First-principles data

formula & system & method & remark & shortest bond from adsorbate O to surface W [Å] \\
\hline
OH adsorbate on the W-terminated face of bare WC(0001) & adsorbed without dissociation, 1.14/nm² & rev-vdW-DF2 & at best metastable, as a reacted form is lower in r2SCAN+rVV10 & 2.17 \\